Computed values

## bare (11-20) face of 4H-SiC, C atom (bonded to 2 H, C and S) of intact adsorbed EtSH, coverage 0.93 per nm²
r2SCAN ΔSCF on r2SCAN+rVV10 geometries results
remark: not checked against measurements; at best metastable, as a reacted form is lower
initial-state part of the C 1s shift (relative to C bonded to 2 H, C and S in gaseous EtSH): 1.52 eV

## bare Mo(110), C atom (bonded to 2 H and 2 C) of intact adsorbed Si(nPr)(OMe)3, coverage 0.65 per nm²
r2SCAN ΔSCF on r2SCAN+rVV10 geometries results
remark: not checked against measurements; at best metastable, as a reacted form is lower
initial-state part of the C 1s shift (relative to C bonded to 2 H and 2 C in gaseous Si(nPr)(OMe)3, after adding the adsorbate-free surface's work function): 1.95 eV

## (101)-oriented α-cristobalite SiO$_2$ with a single-silanol surface concentration of 4.9 × 10¹⁴ cm⁻², C atom (in C4H10O2Sb; bonded to 2 H, O and C; C-O 1.43 Å, C-C 1.51 Å) of the adsorbed product of the step O-H* + Sb(OEt)3 → O-Sb(OEt)2* + EtOH, coverage 0.61 per nm²
r2SCAN ΔSCF on r2SCAN+rVV10 geometries results
remark: not checked against measurements; the product may have lower forms
initial-state part of the C 1s shift (relative to C bonded to 2 H, O and C in gaseous Sb(OEt)3): 0.24 eV

## (2×2)-O_fcc/Ir(111) at θ_O = 0.25, C atom (in C4H12N2Si; bonded to 3 H and N; one of 4 alike) of reacted SiH2(NMe2)2 (split into C4H12N2Si (on Ir and O), H (on O) and H (on Ir)), coverage 0.98 per nm²
r2SCAN ΔSCF on r2SCAN+rVV10 geometries results
remark: not checked against measurements; other products may be lower
initial-state part of the C 1s shift (relative to C bonded to 3 H and N in gaseous SiH2(NMe2)2, after adding the adsorbate-free surface's work function): 1.63 eV

## bare m-HfO$_2$(001) surface, C atom (bonded to H, 2 C and Co; one of 5 alike) of intact adsorbed CoCp(CO)2, coverage 0.95 per nm²
r2SCAN ΔSCF on r2SCAN+rVV10 geometries results
remark: not checked against measurements; the surface is metastable, as it has a lower form; a bond of the surface opens
initial-state part of the C 1s shift (relative to C bonded to H, 2 C and Co in gaseous CoCp(CO)2): 0.34 eV

## clean TiN(100) surface, C atom (bonded to 3 H and N; one of 8 alike) of intact adsorbed Sn(NMe2)4, coverage 0.86 per nm²
r2SCAN ΔSCF on r2SCAN+rVV10 geometries results
remark: not checked against measurements; at best metastable, as a reacted form is lower
ΔE$_B$(C 1s), initial-state part (vs. C bound to 3 H and N in gas-phase Sn(NMe2)4, adsorbate-free surface WF added): 0.66 eV

## hydroxylated α-Al$_2$O$_3$(0001) (15.3 bridging OH/nm²), C atom (in C5CrO5; bonded to O and Cr; one of 5 alike) of the adsorbed product of the step Cr(CO)6 → Cr(CO)5* + CO, coverage 0.73 per nm²
r2SCAN ΔSCF on r2SCAN+rVV10 geometries results
remark: not checked against measurements; the product may have lower forms
initial-state C 1s core-level shift vs. C bonded to O and Cr in gas-phase Cr(CO)$_6$: -1.26 eV

## bare Cu2O(111), C atom (in C5HF6O2; bonded to H and 2 C) of reacted hexafluoroacetylacetone (enol) (split into C5HF6O2 (on Cu) and H (on O)), coverage 0.81 per nm²
r2SCAN ΔSCF on r2SCAN+rVV10 geometries results
remark: not checked against measurements; another termination may be more stable; the surface is metastable, as it has a lower form; includes a rearrangement of the slab; other products may be lower
initial-state part of the C 1s shift (relative to C bonded to H and 2 C in gaseous Hhfac): -0.03 eV

## bare hexagonal La2O3(0001), C atom (bonded to 3 H and Si; one of 6 alike) of intact adsorbed SiMe3(NHSiMe3), coverage 0.83 per nm²
r2SCAN ΔSCF on r2SCAN+rVV10 geometries results
remark: not checked against measurements
initial-state part of the C 1s shift (relative to C bonded to 3 H and Si in gaseous SiMe3(NHSiMe3)): 0.38 eV